Calculated properties

Crystal  Space group  Functional  Result
Mg3Ni5O8  R-3m, rhombohedral  r2SCAN+U shifted to the HSE06 gap  direct-transition absorption onset at α = 1 × 10⁴ cm⁻¹ 4.94 eV; calculated absorption onset energy minus bandgap 0.30 eV; direct-transition absorption onset at α = 10 × 10⁴ cm⁻¹ 5.14 eV; α_dir(589 nm) 0.00 per μm; ideal PCE at 0.5 μm absorber thickness (direct transitions only) 0.0 %
CuSe2O5  C2/c, monoclinic  r2SCAN+rVV10  electron effective mass in a direction tilted 32 degrees from the perpendicular to the ab plane 4.5 m_e; electron effective mass in a direction tilted 32 degrees from the a axis 8.9 m_e; electron mass parallel to the b-axis 11 m_e